DFT results

Si segregant at the Σ11 (332)[1-10] STGB in fcc Cu, one solute atom per 1.20 nm² / RPBE (remark: only its sign in r2SCAN was checked against measurements) / Rice-Wang change in the work of separation per solute atom (negative if embrittling) (solute at its most stable site on either fracture surface) -0.10 eV
Zr at the Σ5 (001) twist grain boundary in bcc Mo, one solute atom per 0.99 nm² / RPBE (remark: only its sign in r2SCAN was checked against measurements) / Rice-Wang change in the work of separation per solute atom (negative if embrittling) (solute at its most stable site on either fracture surface) -0.52 eV